crystal, space group, case, functional, remark, result
Ca2Ge3O8, C2/m, "Ca on Ge's site, site 4h at 0 0.26 0.5", HSE06, further charges may be stable, (-/2-) defect level above the top of the valence band 1.47 eV; (-/2-) defect level below the bottom of the conduction band 3.59 eV
Cu7Al, "Fm-3m, No. 225", "neutral Al vacancy, aluminum chemical potential at its upper limit", r2SCAN, -, unrelaxed defect formation energy 2.09 eV; change in total magnetization 0.0 Bohr magnetons
C14 NdRe2(0001) surface, -, "top layer half a layer of Re, then Nd", r2SCAN, -, vertical relaxation of surface rhenium (negative towards the centre of the slab) -0.47 Å
yttrium aluminium monoclinic (Y4Al2O9), -, "substitutional Mg impurity at the Al site, Wyckoff 4e, x = 0.09, y = 0.68, z = 0.38", r²SCAN with HSE06 band edges, -, luminescence band width at room temperature for capture of an electron by the defect with charge 0 0.77 eV
VW3(1 1 1) surface, "Fm-3m, No. 225", "top layer half a layer of V, then W", r2SCAN, -, isotropic surface stress f (tensile positive) 1.5 N/m
Cu2HgSnTeS3, Cm, "(110) surface, ending in half a plane of Te over Hg", r2SCAN, -, work function 4.90 eV
IGZO, "R3m, No. 160", "substitutional Si impurity at the Zn site, at the allowed chemical potentials that minimize its formation energy", r²SCAN with HSE06 band edges, further charges may be stable, ΔEf(q = +2) with the Fermi energy at the VBM -5.15 eV; ΔEf(q = +1) with the Fermi energy at the VBM -2.25 eV; ΔEf(q = 0) with the Fermi energy at the VBM 0.73 eV
Mg3Al14O24, "Cm, No. 8", "Mg-on-Al antisite defect, crystallographic site 4b, atomic coordinates (0.0, 0.25, 0.38)", r²SCAN with HSE06 band edges, further charges may be stable, luminescence band width at room temperature for capture of an electron by the defect with charge 0 0.80 eV
YBS3O12, C2/c, "F on O's site, site 8f at 0.02 0.11 0.12", r²SCAN with HSE06 band edges, -, unpaired electron count at charge +1 0.00; unpaired electron count at charge 0 1; unpaired electron count at charge -1 0.00
KAl2Br7, P21/c, "(010) surface, ending in 2 Br over KBr2, from the bulk band edges", r²SCAN+rVV10, -, ionisation energy 7.34 eV
ordered Ca3BiAs0.5P0.5, "P21/c, No. 14", "Ca vacancy, Wyckoff 4e, x = 0.36, y = 0.2, z = 0.05", HSE06, further charges may be stable, (3+/2+) defect level above the top of the valence band 0.01 eV; (3+/2+) defect level below the bottom of the conduction band 1.36 eV; (2+/2-) defect level above the top of the valence band 0.52 eV; (2+/2-) defect level below the bottom of the conduction band 0.85 eV
ScZr6In(1 0 1) surface, "P4/mmm, No. 123", "top layer half a layer of Zr, then ZrIn and, on the other side, top layer half a layer of Zr, then ScZr", r2SCAN, -, mean E_surf 1.76 J m-2; average tensile surface stress (τ11 + τ22)/2 1.5 N/m
hexagonal gallium mononitride, -, B–vacancy defect pair (B_Ga–V_N), HSE06, -, μ_spin(q = +3) 0 Bohr magnetons; μ_spin(q = +1) 0 Bohr magnetons
Ba12Ga3O4(1 1 0) surface, "Im-3, No. 204", "top layer 2 Ba, then Ba2Ga2O2", r²SCAN+rVV10, -, work function 2.12 eV
weberite-type Y3TaO7, "C2221, No. 20", "Y-on-Ta antisite defect, at the allowed chemical potentials that minimize its formation energy", r²SCAN with HSE06 band edges, -, ΔEf(q = 0) with the Fermi energy at the VBM 3.32 eV; ΔEf(q = -1) with the Fermi energy at the VBM 3.65 eV; ΔEf(q = -2) with the Fermi energy at the VBM 4.94 eV
zinc-blende Si0.5Ge0.5, "F-43m, No. 216", "B–vacancy defect pair (B_Si–V_Si), chemically ordered alloy", r2SCAN, B_Si–v_Si(-3) can rearrange into a lower defect; B_Si–v_Si can rearrange into a lower defect, (2-/3-) defect level above the top of the valence band 0.82 eV